r2SCAN+rVV10 predicts that the reaction O-H* + SiMe3(NMe2) → O-SiMe3* + HNMe2 (SiMe3(NMe2) = (dimethylamino)trimethylsilane) on methylated amorphous SiO$_2$ as a model for SiOCH, with 2.8 Si–CH$_3$ nm⁻² and 1.4 OH nm⁻² (cell footprint 1.45 nm²) (remark: one patch of a glass that a learned potential made; the slab may have a lower form) has a net Bader charge of the reacting O atom at the TS of -1.60 e, a net Bader charge of the reacting H atom at the TS of 0.51 e, a net Bader charge of the reacting Si atom at the TS of 2.98 e and a net Bader charge of the reacting N atom at the TS of -1.35 e.